Computed values

At the GGA-PBEsol level, PtNi2 (space group Cmcm, #63) shows an electronic DOS in a window of about ±0.2 eV centered on the Fermi energy of 1.494 states/eV per atom, a spin polarization near the Fermi level of -63.02 % and a highest spin magnetic moment among all atomic sites of 0.736 μB. According to WC, the (11-20) surface of Ba2PtAl (space group R3m) (8.9 Å film) has an electronic DOS in a window of about ±0.2 eV centered on the Fermi energy of 0.727 states/eV per atom. According to vdW-DF-cx, the (010) surface of Y3RhPd2InSn2 (space group Amm2) (19.9 Å film) (remark: doubtful) has an electronic DOS in a window of about ±0.2 eV centered on the Fermi energy of 0.479 states/eV per atom. At the EV93 level, LaYAgZn (space group P4mm, #99) shows an electronic DOS in a window of about ±0.2 eV centered on the Fermi energy of 1.001 states/eV per atom and an avg. Fermi velocity v_F of 2.596 10⁵ m/s. According to r²SCAN, CaIn2Ga2 (space group I4/mmm) has an electronic DOS in a window of about ±0.2 eV centered on the Fermi energy of 0.245 states/eV per atom. According to WC, the (010) Zr2TiN2 surface (space group C2/m, #12) (d_slab = 6.9 Å) has an electronic DOS in a window of about ±0.2 eV centered on the Fermi energy of 0.588 states/eV per atom. At the GGA-PBEsol level, Sn4SbAs2 (space group I-42m, #121) shows an electronic DOS in a window of about ±0.2 eV centered on the Fermi energy of 0.367 states/eV per atom, a G_H of 5.65 GPa, a Hill-averaged Young's modulus of 16.19 GPa, a stiffness matrix element C11 of 63.56 GPa, a stiffness matrix element C12 of 41.66 GPa and a stiffness matrix element C13 of 28.40 GPa. According to rev-vdW-DF2, the (11-20) ordered Hf0.5Zr0.5Sb0.5As0.5 surface (space group P-3m1, #164) (d_slab = 5.8 Å) has an electronic DOS in a window of about ±0.2 eV centered on the Fermi energy of 0.501 states/eV per atom.